DFT results

amorphous InGaZnO4, O atom (bonded to 2 Ga and 1 Zn; 2.89 Å from the defect) at interstitial H (charge -1; as H on metal; nearest metals Zn at 1.7 Å, Zn at 1.8 Å, In at 2.2 Å, Zn at 2.5 Å and In at 3.2 Å) | LAK on r²SCAN geometries (remark: such values missed their lab check; a learned potential made the glass; usually not the lowest form at this charge) | ¹⁷O quadrupole coupling C_Q (eQV_zz/h): 3.45 MHz